DFT results

Formula  Case  Method  Remark  Result
N2 adsorbed on Ru(0001) precovered with 1.3 cod per nm²  1.59 nm² cell, cod: 1,5-cyclooctadiene  optB88-vdW//rev-vdW-DF2  the same calculation in rev-vdW-DF2 missed its lab check on clean surfaces  E_ads (negative if bound) -0.77 eV
Ir(acac)(CO)2 on Ir(211) pre-covered with 5.5 H atoms per nm²  1.82 nm² cell, acac: acetylacetonate  RPBE//rev-vdW-DF2  the same calculation in rev-vdW-DF2 missed its lab check on clean surfaces; an adsorbed state may be short-lived  E_ads (negative if bound) -0.40 eV; change in adsorbate binding energy from the clean surface (positive = weakened, negative = strengthened) 1.58 eV
H2O(ad) on a Rh(111) slab preloaded with 1.9 acac ligands per nm²  1.57 nm² cell, acac: acetylacetonate  RPBE//rev-vdW-DF2  the same calculation in rev-vdW-DF2 missed its lab check on clean surfaces  E_ads (negative if bound) -0.19 eV
Ni(iPr-dad)2 adsorbed on Ni/Si-terminated NiSi(111) precovered with 1.3 N(CH3)2 per nm²  1.54 nm² cell, iPr-dad: 1,4-diisopropyl-1,4-diazabutadiene  optB88-vdW//rev-vdW-DF2  the same calculation in rev-vdW-DF2 missed its lab check on clean surfaces  E_ads (negative if bound) -1.97 eV; change in adsorbate binding energy from the clean surface (positive = weakened, negative = strengthened) 0.08 eV
NO on beta-Si3N4 (0001) having 6.0 OH/nm² plus 6.0 NH/nm²  molecularly adsorbed at 0.67 per nm²  r2SCAN+rVV10  not checked against measurements; the surface is metastable, as it has a lower form  adsorption energy E_ads (negative = exothermic) -0.23 eV
B2H6 adsorbed on bare rutile-phase SnO2(110)  molecularly adsorbed at 0.78 per nm²  RPBE-D3//r2SCAN+rVV10  not checked against measurements; depends on the slab's thickness; at best metastable, as a reacted form is lower in r2SCAN+rVV10  adsorption energy E_ads (negative = exothermic) -0.58 eV
AlH3(N(CH3)3) adsorbed on Al-terminated Al3Ti(110) precovered with 6.4 I per nm²  1.4 nm² of surface per periodic cell  optB88-vdW//rev-vdW-DF2  the same calculation in rev-vdW-DF2 missed its lab check on clean surfaces; an adsorbed state may be short-lived; the layer has a lower arrangement that the search missed  E_ads (negative if bound) -1.21 eV
RhCl(CO)2/RhAl(110) adsorption system (Al/Rh-terminated, 15.8 Al/nm² preadsorbed)  1.01 nm² of surface per periodic cell  RPBE//rev-vdW-DF2  the same calculation in rev-vdW-DF2 missed its lab check on clean surfaces; the surface itself rearranges; a bond is so stretched that an adsorbate may be little more than its pieces; an adsorbed state may be short-lived; it may split as it lands  E_ads (negative if bound) -2.71 eV